Computed values

Task: estimate the DFT (r2SCAN) result for monoclinic Ba$_{2}$ReF$_{8}$ [C2/m, #12].
Answer: mean spins with what they induce (Re) 3 μB

Q: What does DFT (r2SCAN) give for Sr2Pb7O16 [R-3]?
A: The electrons per atom (filled shells, Pb 6s) is 1.0, the band centre from the valence band top (filled shells, Pb 6s) is -6.78 eV, the electrons per atom (filled shells, Pb 6p) is 0.9, the band centre from the valence band top (filled shells, Pb 6p) is -3.10 eV, the electrons per atom (filled shells, O 2p) is 4.9 and the band centre from the valence band top (filled shells, O 2p) is -1.74 eV.